Relaxed structures from a DFT study of these cases:
- C on O's site with added H near the interface of amorphous Al2O3 on amorphous InGaZn4O7
- C on O's site near the interface of amorphous Al2O3 on amorphous InGaZn4O7

They can include metastable forms and reference structures, such as a clean host or a free molecule. Learned potentials proposed many of the starting structures, and made any amorphous part.

A periodic cell (Al52CGa11HIn11O154Zn44, charge +3), relaxed in r2SCAN:
274
Lattice="11 0 0 0 11 0 0 0 25.5228" pbc="T T T"
O 2.21 0.322 0.042
Al 3.644 1.356 0.009
Zn 0.544 1.295 0.087
O 5.611 3.999 0.117
Al 10.682 4.596 0.302
O 8.556 7.63 0.308
Zn 5.085 8.596 0.346
Zn 2.288 6.965 0.412
Zn 10.551 7.918 0.399
Ga 6.662 0.473 0.543
In 7.368 5.707 0.482
O 7.043 9.706 0.635
O 3.246 8.838 0.798
Zn 8.659 2.325 1.399
O 5.979 7.13 1.363
O 3.049 5.562 1.466
O 4.013 1.906 1.669
O 10.433 1.526 1.766
O 7.796 4.031 2.027
In 5.701 3.2 2.124
O 10.829 4.521 2.104
O 1.002 7.602 2.111
O 6.864 1.411 2.167
In 7.726 8.393 2.153
Zn 4.526 6.407 2.425
Zn 1.401 5.69 2.607
Zn 2.545 8.902 2.643
Zn 10.763 10.836 2.667
O 9.591 9.286 2.911
Ga 3.078 0.92 2.959
O 1.7 10.63 3.037
Zn 0.362 2.721 3.071
O 7.962 6.637 3.318
O 4.983 4.715 3.414
In 9.12 4.827 3.49
Zn 10.798 7.876 3.622
O 4.418 10.817 3.605
O 2.155 2.379 3.71
O 3.873 7.798 3.669
O 7.027 9.605 3.709
Zn 6.31 0.496 3.792
O 2.026 5.446 4.465
Zn 5.296 8.9 4.456
O 10.251 3.335 4.598
Ga 8.73 10.1 4.568
O 10.333 0.18 4.685
O 5.035 2.221 4.715
In 3.349 3.769 4.707
O 10.171 6.329 4.703
Zn 5.705 5.747 4.885
O 1.02 8.449 5.035
Ga 8.176 7.052 5.132
Zn 1.119 10.407 5.141
Zn 2.635 7.291 5.15
O 7.751 0.554 5.397
Zn 4.31 0.5 5.511
O 8.022 5.086 5.551
O 6.353 7.338 5.592
Zn 9.508 1.736 5.684
O 8.948 8.637 5.705
In 0.358 4.884 5.76
O 2.528 0.336 6.148
O 5.156 9.868 6.148
O 4.688 4.619 6.152
In 6.084 3.025 6.32
O 1.838 3.584 6.629
O 8.137 3.117 6.69
C 8.375 4.493 6.785
O 3.423 7.795 6.848
In 10.753 8.132 6.803
Zn 6.753 10.743 6.929
Zn 1.485 1.654 6.993
O 9.679 4.657 7.242
Zn 5.455 8.207 7.286
O 10.594 1.506 7.443
O 0.811 6.322 7.353
Zn 2.907 9.665 7.376
O 5.722 1.383 7.498
H 7.71 4.931 7.53
O 0.928 9.667 7.482
Zn 4.624 5.168 7.999
Zn 2.469 6.895 8.245
O 6.796 9.475 8.403
Ga 1.968 3.852 8.497
O 6.164 4.071 8.53
Zn 9.931 2.89 8.575
Zn 0.038 10.902 8.613
Zn 4.159 1.114 8.697
O 5.439 6.792 8.655
Zn 10.481 5.886 8.774
In 8.566 8.383 8.793
O 2.5 2.118 8.87
Zn 6.709 2.319 9.033
O 3.914 10.227 8.951
O 3.064 5.132 9.153
O 0.321 4.049 9.366
Zn 6.747 5.552 9.636
O 9.495 10.195 9.603
O 8.517 2.259 9.898
O 2.653 7.712 9.974
Zn 5.83 10.149 10.102
O 1.18 0.021 10.204
O 5.522 1.296 10.159
O 7.823 6.955 10.206
Zn 4.734 7.428 10.28
O 10.681 6.805 10.433
Ga 8.62 0.441 10.69
In 2.852 9.76 10.755
In 2.02 1.761 11.023
Ga 1.29 7.262 11.138
Zn 0.325 4.535 11.346
Ga 8.274 3.404 11.434
O 6.507 3.877 11.371
Zn 3.479 5.05 11.366
O 4.77 8.989 11.366
Zn 10.759 10.015 11.351
O 7.227 10.569 11.388
O 3.609 3.171 11.518
Ga 5.261 2.408 11.559
O 9.425 4.764 11.69
Zn 9.026 7.05 11.691
O 9.96 0.701 11.881
O 4.97 6.185 11.87
O 3.322 0.411 11.977
O 1.215 8.874 11.984
O 1.762 5.738 12.101
O 0.725 2.837 12.214
O 9.441 8.795 12.545
Zn 6.438 5.364 12.835
O 8.338 2.404 12.984
Zn 4.794 7.879 13.029
Zn 7.741 9.674 13.012
Ga 10.205 2.042 13.163
O 5.52 1.642 13.279
O 8.041 6.317 13.515
Al 4.009 0.528 13.567
Zn 0.031 8.624 13.647
Zn 9.655 5.29 13.703
O 3.019 7.524 13.839
Al 1.985 6.069 14.014
O 0.156 6.679 14.101
O 6.415 8.382 14.084
Zn 1.595 2.68 14.169
Zn 4.303 3.238 14.243
O 2.738 4.423 14.231
O 0.24 1.187 14.342
Ga 7.018 2.375 14.268
O 6.213 4.109 14.35
O 10.363 3.683 14.374
O 4.234 9.951 14.382
O 3.161 1.64 14.534
O 7.228 10.717 14.613
O 1.252 9.594 14.835
Al 7.625 7.341 14.956
Al 2.868 8.87 14.966
Al 5.824 9.799 15.271
Al 0.385 10.986 15.547
O 9.158 7.807 15.79
O 7.786 1.905 15.859
O 1.698 6.023 15.879
Al 8.143 0.197 16.029
O 4.308 5.725 15.999
Al 0.056 6.772 15.964
O 9.719 10.421 15.955
Al 10.695 3.779 16.095
Al 2.856 4.542 16.136
Al 5.884 4.809 16.099
O 1.436 3.29 16.23
O 4.681 3.278 16.216
O 6.818 6.407 16.183
O 10.059 5.418 16.532
O 5.35 0.17 16.568
O 3.199 8.371 16.609
O 6.466 8.925 16.688
O 0.898 0.558 17.043
O 7.373 4.184 17.036
Al 9.752 8.978 16.991
Al 4.857 1.794 17.147
O 0.34 8.19 17.07
O 9.828 2.881 17.269
Al 3.573 6.534 17.448
Al 1.617 2.018 17.503
Al 7.945 2.557 17.598
Al 8.575 5.351 17.565
O 7.751 0.027 17.77
Al 6.461 7.47 17.785
Al 1.919 8.64 17.846
O 3.283 1.552 17.934
O 3.013 4.782 17.901
Al 6.099 10.256 17.99
O 6.177 2.326 18.267
O 5.089 6.516 18.423
O 7.826 6.621 18.549
O 2.465 7.214 18.659
O 9.488 9.441 18.686
O 2.209 10.047 18.833
O 1.098 2.951 18.913
O 8.795 1.915 19.148
Al 10.213 3.074 19.122
O 9.204 4.589 19.117
O 5.955 8.814 19.053
Al 3.319 0.354 19.241
O 5.08 0.125 19.328
Al 8.948 0.151 19.274
Al 2.493 4.193 19.45
Al 5.74 3.12 19.76
O 3.929 3.139 20.078
O 6.48 4.708 20.093
O 1.153 5.295 20.095
Al 5.219 5.949 20.094
Al 10.01 8.524 20.087
Al 8.208 5.637 20.161
O 0.737 8.409 20.156
O 10.687 0.242 20.291
Al 2.036 6.971 20.352
Al 1.202 10.14 20.427
O 9.329 7.022 20.487
O 3.59 5.617 20.646
Al 5.026 8.679 20.563
O 7.759 10.803 20.592
O 2.461 0.437 20.802
Al 6.101 0.358 20.85
O 10.553 3.017 20.971
O 3.304 8.374 20.996
O 5.854 2.066 21.174
O 5.871 7.202 21.182
Al 0.599 4.345 21.436
Al 10.753 1.413 21.696
O 9.544 9.193 21.693
O 5.31 10.002 21.676
Al 4.167 2.633 21.828
O 8.419 5.535 22.028
O 2.22 3.729 22.058
O 1.842 6.657 22.159
Al 9.055 7.285 22.218
Al 8.397 10.465 22.27
O 0.985 10.049 22.381
Al 3.303 5.364 22.498
Al 2.365 0.305 22.595
O 9.261 1.095 22.577
O 3.949 1.16 22.821
O 4.693 4.081 22.777
Al 2.974 8.095 22.765
O 6.854 0.311 23.045
O 1.071 1.595 22.992
O 10.835 4.796 22.991
Al 5.977 7.257 23.044
O 7.668 7.912 23.059
O 4.219 6.859 23.165
Al 9.004 4.543 23.31
O 10.45 7.492 23.329
O 7.584 3.354 23.366
Al 10.628 9.316 23.379
Al 5.095 10.579 23.4
O 3.282 9.851 23.525
Al 7.915 1.64 23.576
Al 0.852 6.369 23.678
Al 1.661 3.271 23.784
Al 6.058 4.193 23.863
O 8.974 9.917 23.961
O 2.298 5.106 24.09
O 6.515 5.858 24.074
O 5.796 8.876 24.111
O 1.956 7.87 24.267
Al 7.723 8.847 24.608
O 3.054 2.768 24.77
Al 2.15 9.574 25.038
O 5.08 0.41 25.112
O 0.414 3.166 25.12
O 9.064 4.735 25.1
O 0.316 9.568 25.115
O 7.996 1.491 25.314
Zn 3.588 4.441 25.511
O 0.369 6.16 25.455

A periodic cell (Al52CGa11HIn11O154Zn44, charge +3), relaxed in r2SCAN:
274
Lattice="11 0 0 0 11 0 0 0 25.5228" pbc="T T T"
O 2.159 0.332 0.032
Al 3.593 1.371 0.022
Zn 3.515 4.445 0.019
Zn 0.518 1.344 0.105
O 5.519 4.009 0.119
Al 10.622 4.623 0.33
O 8.496 7.688 0.292
Zn 10.491 7.925 0.339
Zn 2.212 6.971 0.391
Zn 5.06 8.634 0.397
Ga 6.613 0.535 0.537
In 7.351 5.761 0.483
O 6.976 9.759 0.624
O 3.197 8.837 0.797
Zn 8.608 2.409 1.364
O 2.939 5.597 1.475
O 6.002 7.175 1.49
O 3.965 1.913 1.676
O 10.4 1.63 1.767
O 7.716 4.138 1.965
O 6.838 1.488 2.144
O 10.72 4.577 2.144
O 0.879 7.614 2.079
In 7.722 8.514 2.149
In 5.632 3.256 2.161
Zn 4.432 6.452 2.419
Zn 2.413 8.889 2.627
Zn 1.308 5.723 2.655
Zn 10.794 10.99 2.717
O 9.53 9.528 2.883
Ga 3.064 0.946 2.998
Zn 0.362 2.824 3.068
O 1.696 10.652 3.059
O 8.63 6.923 3.306
O 4.779 4.747 3.352
Zn 10.551 7.915 3.463
In 8.937 4.759 3.611
O 4.432 10.86 3.617
O 2.129 2.402 3.748
O 3.779 7.841 3.661
O 7.004 9.669 3.741
Zn 6.314 0.6 3.793
Zn 5.197 9.008 4.371
O 1.797 5.423 4.547
O 10.225 3.337 4.603
Ga 8.749 10.223 4.567
O 5.067 2.271 4.707
O 10.408 0.229 4.753
In 3.295 3.816 4.756
Zn 5.745 5.679 4.806
O 0.897 8.343 4.849
O 7.359 4.568 4.964
Zn 2.566 7.225 5.121
Ga 8.196 7.238 5.158
Zn 1.112 10.311 5.184
O 7.803 0.698 5.362
Zn 4.36 0.606 5.522
O 9.789 6.283 5.493
O 6.395 7.341 5.461
Zn 9.638 1.739 5.761
O 8.938 8.832 5.783
In 0.221 4.735 5.982
O 2.576 0.269 6.134
O 4.622 4.687 6.127
O 5.173 9.904 6.136
In 6.321 3.226 6.171
In 10.756 7.959 6.632
O 1.902 3.554 6.684
O 3.432 7.761 6.787
Zn 6.797 10.825 6.854
Zn 1.639 1.627 7.025
O 8.646 3.123 7.072
Zn 5.505 8.23 7.169
C 9.401 4.117 7.343
Zn 3.005 9.641 7.318
O 5.893 1.534 7.389
O 0.958 9.487 7.352
O 10.788 1.401 7.55
O 0.795 6.253 7.506
Zn 4.739 5.243 7.95
H 9.429 7.719 8.105
O 6.351 4.13 8.245
O 9.04 4.955 8.277
Zn 2.512 6.933 8.25
O 6.791 9.601 8.361
Ga 2.14 3.861 8.52
O 5.67 6.851 8.526
Zn 4.359 1.182 8.583
Zn 0.23 10.722 8.572
O 2.685 2.129 8.889
Zn 6.878 2.442 8.944
O 3.946 10.32 8.904
Zn 10.305 2.551 8.966
Zn 7.247 5.655 9.004
Zn 10.67 5.835 9.044
O 3.211 5.173 9.159
In 8.388 8.686 9.273
O 0.527 3.971 9.498
O 9.643 10.295 9.635
O 2.482 7.759 9.936
O 8.638 2.22 10.003
Zn 5.758 10.249 10.043
O 5.731 1.354 10.1
O 1.254 0.02 10.221
O 7.641 7.029 10.353
Zn 5.546 7.353 10.387
O 10.582 7.02 10.494
In 2.933 9.674 10.692
Ga 8.656 0.444 10.755
In 2.189 1.74 11.008
Zn 3.54 5.142 11.242
Ga 1.241 7.313 11.194
O 7.387 10.229 11.169
O 6.583 3.874 11.344
O 4.863 8.914 11.273
Zn 10.882 10.071 11.429
Ga 5.352 2.439 11.511
O 3.701 3.223 11.536
Ga 8.345 3.466 11.454
Zn 0.465 4.437 11.51
O 9.549 4.792 11.68
Zn 9.015 7.002 11.78
O 3.511 0.359 11.861
O 5.013 6.196 11.919
O 9.884 0.578 12.072
O 1.791 5.761 12.094
O 1.282 8.913 12.08
O 0.77 2.682 12.213
O 9.458 8.754 12.602
Zn 6.456 5.319 12.816
O 8.393 2.464 13.006
Zn 4.77 7.886 13.008
Zn 7.77 9.636 13.015
O 5.62 1.592 13.201
Ga 10.227 2.008 13.222
Al 4.109 0.504 13.486
O 8.059 6.262 13.532
Zn 0.036 8.625 13.7
Zn 9.704 5.298 13.751
O 3.034 7.523 13.865
Al 2.023 6.063 14.05
O 0.199 6.669 14.14
O 6.426 8.362 14.068
Zn 1.617 2.639 14.203
Zn 4.305 3.257 14.157
O 2.719 4.403 14.241
Ga 7.035 2.362 14.252
O 6.195 4.075 14.338
O 4.256 9.938 14.346
O 0.246 1.194 14.436
O 3.22 1.629 14.392
O 10.441 3.686 14.367
O 7.232 10.703 14.585
O 1.259 9.602 14.879
Al 7.622 7.319 14.953
Al 2.878 8.885 14.97
Al 5.833 9.778 15.257
Al 0.372 10.966 15.609
O 7.79 1.887 15.843
O 9.141 7.783 15.795
O 1.744 6.011 15.927
Al 8.132 0.177 16.022
O 4.309 5.705 15.994
Al 0.101 6.745 16.002
O 9.702 10.392 15.962
Al 10.72 3.758 16.105
Al 5.876 4.799 16.084
O 1.457 3.253 16.248
O 4.618 3.261 16.182
Al 2.906 4.474 16.154
O 6.799 6.396 16.17
O 5.342 0.162 16.549
O 10.072 5.4 16.531
O 3.203 8.383 16.612
O 6.471 8.923 16.68
O 7.371 4.171 17.006
Al 9.728 8.946 16.997
O 0.859 0.542 17.112
Al 4.832 1.785 17.128
O 0.331 8.184 17.078
O 9.823 2.873 17.263
Al 3.534 6.514 17.427
Al 1.595 2.004 17.546
Al 7.931 2.543 17.584
Al 8.566 5.345 17.553
O 7.732 0.035 17.762
Al 6.434 7.464 17.777
Al 1.917 8.644 17.846
O 3.268 1.534 17.929
O 3.025 4.757 17.916
Al 6.084 10.256 17.987
O 6.149 2.336 18.238
O 5.057 6.518 18.41
O 7.806 6.616 18.529
O 2.437 7.202 18.645
O 9.457 9.434 18.682
O 2.211 10.039 18.842
O 1.077 2.956 18.932
O 5.927 8.812 19.041
O 8.767 1.918 19.139
Al 10.187 3.075 19.123
O 9.179 4.59 19.109
O 5.072 0.13 19.328
Al 8.929 0.152 19.271
Al 3.312 0.352 19.253
Al 2.482 4.205 19.473
Al 5.718 3.115 19.744
O 3.91 3.127 20.081
O 6.45 4.708 20.07
O 1.116 5.306 20.078
Al 5.183 5.946 20.08
O 0.709 8.417 20.146
Al 9.983 8.525 20.086
Al 8.175 5.64 20.151
O 10.656 0.252 20.28
Al 2 6.976 20.341
Al 1.176 10.149 20.422
O 9.294 7.026 20.482
O 3.554 5.606 20.633
Al 4.996 8.676 20.554
O 7.732 10.803 20.582
O 2.43 0.447 20.797
Al 6.08 0.356 20.864
O 10.512 3.026 20.966
O 3.272 8.373 20.985
O 5.847 2.071 21.166
O 5.834 7.196 21.172
Al 0.557 4.359 21.421
Al 10.718 1.424 21.691
O 9.512 9.202 21.684
O 5.278 9.995 21.675
Al 4.166 2.636 21.828
O 2.174 3.751 22.048
O 8.364 5.55 22.023
O 1.803 6.663 22.145
Al 9.004 7.297 22.212
Al 8.366 10.476 22.261
O 0.947 10.067 22.366
Al 3.262 5.366 22.494
Al 2.327 0.324 22.592
O 9.216 1.112 22.56
O 3.922 1.166 22.805
O 4.66 4.092 22.773
Al 2.935 8.1 22.755
O 6.812 0.321 23.028
O 1.032 1.614 22.984
O 10.788 4.812 22.969
Al 5.931 7.268 23.043
O 7.615 7.94 23.041
O 4.178 6.864 23.151
Al 8.959 4.558 23.303
O 10.402 7.503 23.319
O 7.53 3.376 23.369
Al 10.591 9.33 23.365
Al 5.048 10.588 23.399
O 3.241 9.862 23.517
Al 7.869 1.661 23.558
Al 0.804 6.371 23.66
Al 1.614 3.294 23.779
Al 6.002 4.213 23.892
O 8.933 9.934 23.947
O 2.258 5.118 24.085
O 6.465 5.884 24.097
O 5.745 8.877 24.132
O 1.913 7.88 24.249
Al 7.664 8.883 24.592
O 2.997 2.773 24.769
Al 2.107 9.582 25.029
O 5.033 0.435 25.105
O 0.37 3.208 25.125
O 9.024 4.763 25.086
O 0.276 9.574 25.09
O 7.966 1.515 25.295
O 0.316 6.17 25.431

A periodic cell (Al52CGa11HIn11O154Zn44, charge +3), relaxed in r2SCAN:
274
Lattice="11 0 0 0 11 0 0 0 25.5228" pbc="T T T"
O 2.221 0.333 0.005
Al 3.666 1.359 0.012
Zn 3.62 4.419 0.03
Zn 0.582 1.337 0.117
O 5.643 3.985 0.161
Al 10.686 4.598 0.318
Zn 2.321 6.939 0.329
O 8.561 7.615 0.348
Zn 5.101 8.635 0.345
Zn 10.561 7.912 0.422
Ga 6.701 0.477 0.525
In 7.346 5.686 0.484
O 7.049 9.699 0.634
O 3.247 8.843 0.76
Zn 8.651 2.372 1.384
O 3.039 5.593 1.448
O 5.994 7.151 1.367
O 4.01 1.925 1.673
O 10.446 1.597 1.781
O 6.915 1.409 2.128
O 7.817 4.09 2.069
O 10.83 4.53 2.128
O 0.954 7.634 2.092
In 7.691 8.378 2.187
In 5.737 3.201 2.268
Zn 4.486 6.508 2.407
Zn 1.397 5.726 2.586
Zn 2.464 8.939 2.563
Zn 10.693 10.872 2.593
O 9.567 9.32 2.913
O 1.676 10.71 2.948
Ga 3.069 0.992 2.971
Zn 0.313 2.742 3.182
O 4.971 4.867 3.356
In 9.118 4.918 3.512
O 7.961 6.73 3.528
O 3.817 7.928 3.601
Zn 10.767 7.903 3.615
O 6.988 9.631 3.706
Zn 6.306 0.617 3.817
O 2.17 2.435 3.787
O 4.388 10.977 3.761
O 5.427 2.462 4.444
O 2.13 5.489 4.421
Zn 5.218 9.02 4.449
Ga 8.704 10.164 4.528
O 10.298 0.271 4.643
O 10.311 6.283 4.636
O 10.188 3.393 4.717
In 3.493 3.822 4.651
Zn 5.73 5.77 4.877
Zn 1.126 10.533 4.942
O 1.037 8.564 4.987
Zn 2.67 7.35 5.097
Ga 8.039 7.283 5.336
O 7.679 0.533 5.366
Zn 4.29 0.613 5.634
O 7.665 4.72 5.614
O 6.191 7.447 5.569
In 0.488 4.904 5.665
O 9.017 8.779 5.752
Zn 9.428 1.657 5.867
O 2.442 0.281 6.135
O 4.748 4.586 6.144
O 5 9.84 6.211
In 6.371 3.082 6.312
C 8.302 5.58 6.394
O 1.832 3.617 6.638
In 10.837 8.223 6.714
Zn 1.534 1.699 6.95
O 3.341 7.726 6.853
Zn 6.619 10.826 6.892
O 5.31 1.456 7.136
O 8.146 2.347 7.327
O 0.636 6.311 7.305
Zn 5.361 8.179 7.28
Zn 2.959 9.662 7.339
O 8.875 5.188 7.439
O 10.723 1.412 7.477
O 1.043 9.386 7.85
Zn 4.573 5.084 7.999
H 9.471 7.822 8.147
Zn 2.329 6.904 8.245
O 6.232 4.074 8.437
O 6.66 9.567 8.364
Zn 9.734 2.759 8.478
Ga 1.806 3.87 8.505
O 5.419 6.76 8.63
Zn 0.175 10.887 8.642
Zn 4.13 1.253 8.668
Zn 10.298 5.97 8.736
O 2.429 2.174 8.927
Zn 6.933 2.322 8.906
O 3.843 10.356 8.971
O 2.968 5.123 9.121
O 0.067 4.072 9.184
Zn 6.877 5.583 9.37
In 8.242 8.729 9.362
O 9.569 10.312 9.638
O 5.665 1.366 10.016
O 2.659 7.673 9.982
O 8.592 2.225 10.126
Zn 5.645 10.25 10.067
O 1.134 0.053 10.344
O 7.796 6.924 10.267
Zn 4.729 7.371 10.278
O 10.697 6.737 10.423
In 2.799 9.734 10.727
Ga 8.619 0.458 10.786
In 2.07 1.775 11.062
Ga 1.29 7.227 11.137
O 7.336 10.193 11.127
Zn 0.255 4.538 11.236
O 4.735 8.97 11.329
O 6.513 3.905 11.377
Zn 3.45 5.047 11.36
Zn 10.767 10.024 11.435
Ga 5.324 2.427 11.474
O 3.66 3.171 11.516
Ga 8.274 3.47 11.497
Zn 9.06 6.905 11.74
O 9.413 4.836 11.757
O 3.45 0.406 11.869
O 4.918 6.184 11.901
O 1.207 8.833 11.992
O 0.6 2.805 12.082
O 1.728 5.693 12.101
O 9.739 0.473 12.211
O 9.431 8.671 12.528
Zn 6.41 5.376 12.822
Zn 4.766 7.884 13.011
Zn 7.768 9.614 12.99
O 8.383 2.505 13.056
O 5.613 1.584 13.172
Ga 10.211 2.015 13.187
Al 4.08 0.521 13.482
O 8.016 6.256 13.581
Zn 0.014 8.577 13.658
Zn 9.649 5.261 13.794
O 3.001 7.51 13.843
Al 1.981 6.048 14.029
O 0.165 6.657 14.144
O 6.399 8.356 14.072
Zn 1.597 2.704 14.194
Zn 4.315 3.258 14.181
O 2.73 4.409 14.234
O 0.326 1.192 14.323
Ga 7.009 2.367 14.26
O 6.176 4.086 14.342
O 4.233 9.952 14.346
O 3.206 1.663 14.389
O 10.465 3.678 14.395
O 7.234 10.681 14.572
O 1.241 9.582 14.812
Al 2.861 8.873 14.947
Al 7.603 7.33 14.974
Al 5.817 9.781 15.249
Al 0.396 10.98 15.528
O 7.776 1.879 15.845
O 9.129 7.815 15.801
O 1.726 5.994 15.912
O 9.726 10.424 15.929
Al 8.136 0.173 16.001
O 4.315 5.713 16.001
Al 0.096 6.75 15.999
Al 10.737 3.777 16.126
Al 5.881 4.798 16.093
O 4.633 3.265 16.203
Al 2.904 4.492 16.155
O 6.811 6.392 16.204
O 1.472 3.262 16.257
O 5.358 0.167 16.543
O 10.066 5.412 16.545
O 3.197 8.384 16.594
O 6.446 8.912 16.673
O 0.913 0.533 17.031
O 7.381 4.164 17.008
Al 9.755 8.981 16.978
Al 4.854 1.784 17.137
O 0.344 8.193 17.062
O 9.841 2.865 17.263
Al 3.557 6.519 17.441
Al 1.619 1.99 17.526
Al 7.953 2.539 17.581
Al 8.562 5.347 17.56
O 7.759 0.005 17.748
Al 6.453 7.463 17.789
Al 1.926 8.648 17.836
O 3.288 1.531 17.936
O 3.036 4.765 17.92
Al 6.102 10.247 17.974
O 6.176 2.324 18.246
O 5.072 6.526 18.427
O 7.815 6.608 18.554
O 2.449 7.209 18.643
O 9.501 9.435 18.678
O 2.216 10.043 18.838
O 1.098 2.933 18.925
O 5.971 8.813 19.049
O 8.792 1.901 19.134
Al 10.209 3.063 19.126
O 9.194 4.574 19.108
O 5.094 0.12 19.317
Al 8.956 0.139 19.267
Al 3.333 0.342 19.251
Al 2.503 4.185 19.468
Al 5.745 3.11 19.747
O 3.936 3.119 20.085
O 6.476 4.699 20.08
O 1.149 5.289 20.085
Al 5.217 5.942 20.09
Al 10.013 8.515 20.083
Al 8.206 5.627 20.16
O 0.739 8.407 20.163
O 10.695 0.242 20.284
Al 2.032 6.964 20.342
Al 1.205 10.137 20.432
O 9.336 7.009 20.481
O 3.59 5.601 20.642
Al 5.039 8.669 20.557
O 7.77 10.794 20.584
Al 6.116 0.348 20.842
O 2.47 0.426 20.807
O 10.547 3.015 20.973
O 3.314 8.363 20.98
O 5.876 2.058 21.162
O 5.879 7.192 21.18
Al 0.593 4.348 21.435
Al 10.767 1.411 21.696
O 9.539 9.182 21.687
O 5.32 9.996 21.667
Al 4.203 2.622 21.83
O 8.416 5.526 22.024
O 2.215 3.747 22.058
O 1.844 6.65 22.149
Al 9.056 7.277 22.213
Al 8.404 10.459 22.267
O 0.979 10.06 22.387
Al 3.304 5.358 22.5
Al 2.373 0.311 22.599
O 9.272 1.084 22.568
Al 2.978 8.092 22.747
O 3.967 1.156 22.817
O 4.701 4.071 22.782
O 6.863 0.312 23.035
O 1.087 1.608 22.984
O 10.828 4.804 22.987
Al 5.98 7.248 23.047
O 7.676 7.883 23.08
O 4.219 6.859 23.158
Al 9 4.544 23.317
O 10.448 7.49 23.323
O 7.583 3.35 23.369
Al 10.63 9.311 23.387
Al 5.106 10.575 23.394
O 3.29 9.848 23.506
Al 7.931 1.639 23.565
Al 0.842 6.364 23.665
Al 1.682 3.282 23.786
Al 6.054 4.174 23.889
O 8.973 9.904 23.959
O 2.314 5.114 24.099
O 6.502 5.845 24.08
O 5.803 8.875 24.101
O 1.944 7.882 24.236
Al 7.735 8.829 24.623
O 3.079 2.772 24.767
Al 2.147 9.581 25.011
O 5.099 0.407 25.114
O 0.437 3.186 25.121
O 9.065 4.72 25.111
O 0.316 9.565 25.122
O 8.049 1.483 25.297
O 0.373 6.158 25.448
